When Br on O's site in bixbyite In2O3 (space group Ia-3) (net spin 1 μB at charge +2 and 0 μB at charge +1) is calculated with r2SCAN meta-GGA (remark: one charge would lose its carrier to a band; the host itself traps this carrier about as well; this method missed its lab check), the (+2/+1) thermodynamic transition level above the valence band edge is -0.23 eV and the (+2/+1) thermodynamic transition level below the conduction band edge is 1.90 eV. When an In atom (bonded to 5 O; 2.87 Å from the defect) at an O vacancy holding one H (charge +1; as H on metal; the missing O was bonded to 2 In and 2 Zn; nearest metals Zn at 2.0 Å, Zn at 2.0 Å, In at 2.2 Å, In at 2.9 Å and Zn at 3.2 Å) in amorphous In-Zn oxide (In:Zn = 1:5) is calculated with r2SCAN meta-GGA (remark: such values missed their lab check, which had only other elements; a learned potential made the glass), the ¹¹⁵In quadrupolar coupling constant C_Q is 248 MHz and the electric-field-gradient (EFG) asymmetry η is 0.24. We ran r2SCAN+rVV10 on a gain peak (mostly the Ge-H stretch of GeH bonded to three Ge) in the infrared difference spectrum (after less before, reacting groups only, field normal to the surface, 20 cm-1 line width) of the step B2H6(g) → BH3* + BH3(g) (at two bonded surface atoms (bare Ge and bare Ge)) on Ge(110) with adsorbed H covering the rest of the surface (1.4 nm² cell) (remark: not checked against measurements; the product may have lower forms) and found that its ΔIIR gained per cell (equal-height single line) is 10 km/mol. We ran PBEsol ΔSCF on r2SCAN+rVV10 geometries on an F atom (in CF2; bonded to C; one of 2 alike) of reacted CF2 (turned into CClF2 (with Cl from the slab, on Si)) on Cl-terminated Si(111) (one Cl per top-layer Si atom) (coverage 0.87 per nm²) (remark: not checked against measurements; other products may be lower) and found that its chemical shift ΔEb of the fluorine 1s binding energy relative to fluorine bonded to carbon in CF2 vapour is -3.56 eV. When the band of the bend of OH bonded to Hf and Si (one mode per cell) at the reacting site after the step O-HfCl3* + tBuOH → O-HfCl2(OtBu)* + HCl (earlier: HfCl4 binds at O-H and loses Cl as HCl) on hydroxylated α-cristobalite SiO2(101) (single silanols, 4.9 OH/nm²) (1.6 nm² cell) is calculated with DFT (PBEsol) (remark: such values missed their lab check in r2SCAN+rVV10; the product may have lower forms), the harmonic frequency is 1044 1/cm. When the band of the bend of OH bonded to two Zn (mixed with the twist of SiH2 bonded to two O; the higher in wavenumber of 2 such; one mode per cell) at the reacting site after the step O-H* + O-SiH2(NEt2)* → (O)2SiH2* + HNEt2 (earlier: SiH2(NEt2)2 binds at O-H and loses NEt2 as HNEt2) on amorphous InGaZnO4 with 6.9 OH per nm² (1.2 nm² cell) is calculated with r2SCAN+rVV10 (remark: such values missed their lab check in r2SCAN+rVV10; one small patch, and a learned potential made the glass; the product may have lower forms), the harmonic frequency is 762 1/cm. We ran RPBE on rescaled rev-vdW-DF2 geometries on a single aluminum atom in place of N in the top plane of the TiN (100) surface (Al relaxes off the site) (remark: the same calculation in rev-vdW-DF2 missed its lab check on pure metals; reference state: run without spin, though it may be magnetic) and found that its seg. energy (ref. like site at depth 4.3 Å, negative favors this site) is -4.95 eV. When a substitutional K impurity at the Ge site in Ge4SeS3 (space group P-1) (an ordered alloy, on the 2i site with 3 S neighbours at a mean 2.44 Å) is calculated with HSE06 hybrid DFT (remark: not checked against measurements), the highest stable charge state is 0.00 e and the lowest stable charge state is -1 e. We ran HSE06 on r2SCAN+rVV10 geometries on Pca2₁ ZrO2 with 3.12% Y on cation sites and 1.56% H on anion sites (stress-free, one quasi-random Zr31YO63H cell, uniform polarization reversal through the tetragonal structure) and found that its theoretical bandgap (at the transition state) is 5.65 eV. We ran rev-vdW-DF2 on HCOO adsorbed on Ir(211) with a precoverage of 1.8 CH2CHCH2 nm⁻² (1.09 nm² cell) and found that its Bader net charge Q_ads is -0.55 e, its adsorption-induced work function change is -0.10 eV and its highest harmonic wavenumber of the adsorbate is 2970 1/cm. We ran RPBE on r2SCAN geometries on Au migration by the interstitial mechanism in Ta5N6 (space group P63/mcm) (remark: not checked against measurements; may be a little too low, as the path may rely on the cell's periodic images) and found that its Em in the (001) plane is 3.38 eV, its upper limit on the migration energy for diffusion in all three dimensions is 5.89 eV and its highest saddle-point energy along the Au diffusion path relative to bulk Au is 9.35 eV. When an O atom (bonded to 1 In and 3 Ga at 1.86 to 2.31 Å) in amorphous 2:3:1 indium-gallium-zinc oxide (defect-free, quenched sample 8) is calculated with HSE06 on r2SCAN geometries (remark: such values missed their lab check; a learned potential made the glass), the ¹⁷O quadrupolar coupling constant C_Q is 3.49 MHz. When a surface Ga atom (bonded to 3 As, and to C of the adsorbate; 0.5 Å below the adsorbate-free surface's top heavy atom) beside intact adsorbed CO on bare, unpassivated (110) GaAs (coverage 0.74 per nm²) is calculated with PBEsol ΔSCF on r2SCAN+rVV10 geometries (remark: its lab check passed, but had no case like this), the binding energy offset of the gallium 2p3/2 photoemission peak from the substrate's own peak is 0.29 eV. When the etch step *TiBr + HBr(g) → *TiBr-Br + H (on 1 O) (HBr splitting its H-Br bond; once the site has reacted with 1 HBr) on clean TiO2-terminated (001) surface of tetragonal SrTiO3 (1.21 nm² cell) is calculated with RPBE//r2SCAN+rVV10 (remark: not checked against measurements; other bonds change too), the reaction energy ΔEr from the isolated reactants to the product is -1.07 eV. We ran r2SCAN meta-GGA on the (001) surface of CuAl2 (space group I4/mcm) (C16 structure, 16.8 Å slab, relaxed in the 1×1 cell, cut between atomic planes 1.20 Å apart, with Cu outermost on one side and Al on the other, on the side cut with Cu outermost, for the Al atom 1.17 Å below the outermost atom) and found that its atomic displacement along the outward surface normal from the bulk-truncated position is 0.24 angstrom, its lateral atomic relaxation from the bulk-truncated position is 0.74 angstrom, its net Bader charge is 1.10 e and its minimum Al-Cu distance is 2.439 angstrom. When a shorted FeCAP made of (001)-oriented Pca21 HfO2 and (111)-oriented, titanium-terminated TiN electrodes (8 cation planes thick, rock-salt TiN strained to fit the film, abrupt single-domain model, polarization counted from cubic fluorite, with 1/2 O removed and 1/2 N added for each outermost cation at its top interface, at the top electrode) is calculated with r2SCAN+rVV10 (remark: this method missed its lab check; a band edge is near the Fermi level in r2SCAN+rVV10, so carriers may spill into the film; electrons in the film probably pin an interface's barrier; includes any change in the interface's bonding), the ferroelectric modulation of the electron barrier height (polarisation away from minus towards the electrode) is 1.28 eV. When SiH2Cl2 adsorbed on Ni/Si-terminated NiSi(111) precovered with 1.7 CH2CHCH2 per nm² (1.16 nm² cell) is calculated with rev-vdW-DF2, the Bader net charge Q_ads is -0.04 e, the adsorption-induced work function change is -0.16 eV and the highest harmonic wavenumber of the adsorbate is 2210 1/cm. We ran HISS on an O interstitial defect near the Al2SiO5–GaN(0001) interface (5.4 Å into the GaN from interface 2, the N face, (000-1), of GaN against Al2SiO5, bonded to 4 Ga at charge +2, bonded to 3 Ga at charge -2) (remark: one site in one model; shallow levels aren't counted; includes a wider rearrangement of the stack; the defect moves or rebonds away from this site) and found that its q(EF = E_VBM), GaN is 2 e and its equilibrium charge state with EF at the conduction band edge of GaN is -2 e. When zinc blende ZnO with Se on 4.17% of the anion sites (stress-free, Zn48O46Se2 cell) is calculated with r2SCAN meta-GGA (remark: not checked against measurements), the relative energy (wurtzite phase = 0) is 17.8 meV per formula unit. When one triplet O2 molecule in non-crystalline Sc2O3 (at one cell's lowest site, centred 2.02 Å from the nearest atom of the undisturbed glass, closest contact O to O 2.40 Å) is calculated with rev-vdW-DF2 on r2SCAN+rVV10 geometries (remark: not checked against measurements; a learned potential made the glass; bonds of the glass change; the search can miss sites where the gas takes an electron or reacts), the ΔE_sol (free gas → dissolved state, negative if exothermic) is 0.65 eV. When one impact of a neutral 35 eV Ar atom on a-Al2O3 with F (reconstructed) (incident along the normal, aimed at a point 0.1 Å from the middle of the widest gap between the top atoms, on a line that passes 0.39 Å from Al 1.4 Å below the top and 1.55 Å from O 0.9 Å below the top, slab at 0 K) is calculated with PBEsol on r2SCAN geometries (remark: not checked against measurements; one trajectory, not a mean; a learned potential made the glass), the net impact-induced energy change after slab relaxation, counting departed species at rest and taking the unimpacted slab plus free projectile as zero is 4.19 eV. We ran HSE06 on r2SCAN geometries on an In atom (neighbours O at 2.08, 2.15, 2.18, 2.18, 2.22 and 2.30 Å; nearest metal Zn at 2.93 Å; 4.99 Å from the defect) at an O vacancy holding one H (charge 0; as H on metal; the missing O was bonded to 2 In and 1 Ga; nearest metals In at 1.7 Å, Ga at 2.0 Å, In at 2.2 Å, Zn at 3.8 Å and In at 3.9 Å) in amorphous In-Ga-Zn oxide (In:Ga:Zn = 2:1:1) (remark: a learned potential made the glass; it may ionize in a larger cell; this form is never the stable one in HSE06) and found that its s-projected atomic spin population (PAW sphere) is 0.001 electrons, its p spin population ρp inside the atom's PAW sphere is 0.000 electrons and its local d spin magnetization in the PAW sphere is 0.000 electrons. When the reaction Sr(en)* + 2 F* → Sr vacancy + SrF2(en)(g) (en = ethylenediamine) at a top Sr atom (originally bonded to 7 F) on SrF2 (111) surface (1.29 nm² cell) is calculated with ωB97M-V//r2SCAN+rVV10 (remark: not checked against measurements), the E_des of the etch product is 6.29 eV. We ran harmonic transition-state theory on RPBE//rev-vdW-DF2 on SiHCl3(ads) → SiHCl2(ads) + Cl(ads) on NbSi2(10-12) (Si termination, I precoverage 5.2 nm⁻²) (1.53 nm² cell) (remark: the surface itself rearranges; the reactant is unbound in this method, so this means little) and found that its log10(kf/s⁻¹) at 200 °C is -11.4, its log10(kf/s⁻¹) at 300 °C is -7.4 and its log10(kf/s⁻¹) at 400 °C is -4.5.